Computed values

When CaMg3 (space group Fm-3m) is calculated with PET-MAD-S 1.6 (machine-learned potential), the enthalpy of formation is -0.05 eV atom⁻¹.

When magnesium orthogermanate (space group Fd-3m) is calculated with r²SCAN, the enthalpy of formation is -2.62 eV atom⁻¹.

We ran GGA-PBE on Cd2SSe (space group R-3m) and found that its enthalpy of formation is -0.48 eV atom⁻¹.

When scandium oxide (space group R-3c) is calculated with DFT-LDA (remark: doubtful: it includes the strain energy of another functional's geometry), the enthalpy of formation is -3.98 eV atom⁻¹. In the lab, Sc2O3 (Ia-3) shows a formation enthalpy of -1906.7 kJ/mol (298 K).

We ran MACE-MPA-0 (machine-learned potential) on germanium diselenide (space group P4_2/nmc) (remark: doubtful: it includes the strain energy of another functional's geometry) and found that its enthalpy of formation is -0.19 eV atom⁻¹. In experiments on GeSe2 (phase not stated), the formation enthalpy is -90 kJ/mol (298 K).

We ran GGA-PBE on FePtMn (space group Imm2) (remark: not the ground state) and found that its enthalpy of formation is -0.05 eV atom⁻¹.

When hexagonal barium chloride is calculated with optB88-vdW (remark: doubtful: it includes the strain energy of another functional's geometry), the enthalpy of formation is -2.87 eV atom⁻¹. When BaCl2 (Pnma) is measured, the formation enthalpy is -860 kJ/mol, or -2.97 eV/atom (standard enthalpy, from Born-Haber cycle data).

When HfTa4NbC6 (space group P3m1) is calculated with optB88-vdW, the enthalpy of formation is -0.81 eV atom⁻¹.

When Al5Sb4Bi (space group R3m) is calculated with r2SCAN+rVV10 (remark: doubtful: it includes the strain energy of another functional's geometry), the enthalpy of formation is -0.17 eV atom⁻¹.

When TmCo4C (space group P6/mmm) is calculated with GGA-PBE, the enthalpy of formation is -0.18 eV atom⁻¹.

When Nb3C2 (space group Pnma) is calculated with r²SCAN (remark: doubtful: it includes the strain energy of another functional's geometry), the enthalpy of formation is -0.42 eV atom⁻¹.

When rutile hafnium oxide (space group P4_2/mnm) is calculated with r²SCAN, the enthalpy of formation is -3.89 eV atom⁻¹. As measured, HfO2 (phase not stated) has a formation enthalpy of -3.924 eV/atom (298 K).

We ran GGA-PBEsol on Pt2Ti2GeSi3 (space group Pm) and found that its enthalpy of formation is -0.60 eV atom⁻¹.

When W2SeTe3 (space group Pm) is calculated with PBE+D3(BJ), the enthalpy of formation is -0.16 eV atom⁻¹.

We ran WC on IrNi7Si4 (space group P-3m1) (remark: doubtful: it includes the strain energy of another functional's geometry) and found that its enthalpy of formation is -0.53 eV atom⁻¹.

We ran MACE-MPA-0 (machine-learned potential) on MgAs2O6 (space group Cmmm) and found that its enthalpy of formation is -1.62 eV atom⁻¹.

We ran PBE+U on beta-silver metavanadate (space group Cm) and found that its enthalpy of formation is -1.74 eV atom⁻¹.

We ran GGA-PBEsol on W6IrPt (space group P4/mmm) and found that its enthalpy of formation is 0.01 eV atom⁻¹.

We ran r2SCAN+D3(BJ) on LiAlS2 (space group P3m1) and found that its enthalpy of formation is -1.38 eV atom⁻¹.

We ran SCAN on CrRe2O9 (space group P4/mmm) (remark: doubtful: it includes the strain energy of another functional's geometry) and found that its enthalpy of formation is -1.56 eV atom⁻¹.

When Re2MoO9 (space group I4/mmm) (I4/mmm order with 56% unlike pairs) is calculated with DFT-LDA, the enthalpy of formation is -2.22 eV atom⁻¹.

When BaCu2PAs (space group I4mm) is calculated with DFT-LDA, the enthalpy of formation is -0.57 eV atom⁻¹.

We ran r²SCAN on WMoSeSTe2 (space group P3m1) (remark: doubtful: it includes the strain energy of another functional's geometry) and found that its enthalpy of formation is -0.46 eV atom⁻¹.

When Ga3InN4 (space group C2/m) is calculated with SevenNet-l3i5 (machine-learned potential), the enthalpy of formation is 0.10 eV atom⁻¹.